Calculated properties

VMnF5 [C2/c] by r2SCAN+U -> DOS effective mass m_d* of the conduction band 20 m₀, effective conduction band density of states (300 K) 2.2e+21 per cm³, energy difference from the first conduction band to the next with the same spin 0.00 eV, energy distance to the bottom of the conduction band of opposite spin 1.23 eV, m_h* 6.0 m₀, m*_DOS,h 8.2 m₀
potassium plumbate [Pnma] by r2SCAN -> DOS effective mass m_d* of the conduction band 0.52 m₀, effective conduction band density of states (300 K) 9.5e+18 per cm³, energy separation to the next conduction band 0.62 eV, m_h* 12 m₀, m*_DOS,h 13 m₀, hole effective density of states (Nv) at 300 K 1.1e+21 per cm³
La2OS2 [Ibam] by r2SCAN -> DOS effective mass m_d* of the conduction band 0.50 m₀, effective conduction band density of states (300 K) 8.9e+18 per cm³, energy separation to the next conduction band 1.41 eV, m_h* 1.0 m₀, m*_DOS,h 1.9 m₀, hole effective density of states (Nv) at 300 K 6.7e+19 per cm³
Fr2RbNbF6 [Fm-3m] by r2SCAN -> DOS effective mass m_d* of the conduction band 8.2 m₀, effective conduction band density of states (300 K) 5.9e+20 per cm³, energy difference from the first conduction band to the next with the same spin 0.42 eV, m*_DOS,h 38 m₀, hole effective density of states (Nv) at 300 K 5.8e+21 per cm³, energy separation to the next valence band of the same spin 0.00 eV
VTi4O8 [P1] by r2SCAN+U -> DOS effective mass m_d* of the conduction band 2.5 m₀, effective conduction band density of states (300 K) 9.7e+19 per cm³, energy difference from the first conduction band to the next with the same spin 0.09 eV, m_h* 6.6 m₀, m*_DOS,h 7.5 m₀, hole effective density of states (Nv) at 300 K 5.1e+20 per cm³
CuCeOSe [P4/nmm] by r2SCAN -> DOS effective mass m_d* of the conduction band 1.1 m₀, effective conduction band density of states (300 K) 2.8e+19 per cm³, energy difference from the first conduction band to the next with the same spin 0.11 eV, energy distance to the bottom of the conduction band of opposite spin 0.45 eV, m_h* 12 m₀, m*_DOS,h 8.0 m₀
C22H24N4O8 [P-1] by r2SCAN+rVV10 -> DOS effective mass m_d* of the conduction band 4.7 m₀, effective conduction band density of states (300 K) 2.5e+20 per cm³, energy separation to the next conduction band 1.61 eV, m_h* 14 m₀, m*_DOS,h 10 m₀, hole effective density of states (Nv) at 300 K 8.5e+20 per cm³
BaGdCuFeO5 [P4mm] by r2SCAN+U -> DOS effective mass m_d* of the conduction band 2.3 m₀, effective conduction band density of states (300 K) 8.6e+19 per cm³, energy difference from the first conduction band to the next with the same spin 1.78 eV, m_h* 0.60 m₀, m*_DOS,h 2.5 m₀, hole effective density of states (Nv) at 300 K 9.9e+19 per cm³
Rb3LaP2O8 [P-3m1] by r2SCAN -> DOS effective mass m_d* of the conduction band 22 m₀, effective conduction band density of states (300 K) 2.6e+21 per cm³, energy separation to the next conduction band 0.00 eV, m_h* 12 m₀, m*_DOS,h 21 m₀, hole effective density of states (Nv) at 300 K 2.4e+21 per cm³
PdRb4P2S8 [P-1] by r2SCAN+rVV10 -> DOS effective mass m_d* of the conduction band 8.9 m₀, effective conduction band density of states (300 K) 6.6e+20 per cm³, energy separation to the next conduction band 0.92 eV, m_h* 3.0 m₀, m*_DOS,h 3.4 m₀, hole effective density of states (Nv) at 300 K 1.6e+20 per cm³
FeSrTl2Br6 [P-1] by r2SCAN+U+rVV10 -> DOS effective mass m_d* of the conduction band 11 m₀, effective conduction band density of states (300 K) 9e+20 per cm³, energy difference from the first conduction band to the next with the same spin 0.04 eV, m_h* 7.1 m₀, m*_DOS,h 6.4 m₀, hole effective density of states (Nv) at 300 K 4.1e+20 per cm³
C11H18Cl2N4OZn [P-1] by r2SCAN+rVV10 -> DOS effective mass m_d* of the conduction band 6.4 m₀, effective conduction band density of states (300 K) 4.1e+20 per cm³, energy separation to the next conduction band 0.01 eV, m_h* 18 m₀, m*_DOS,h 10 m₀, hole effective density of states (Nv) at 300 K 7.9e+20 per cm³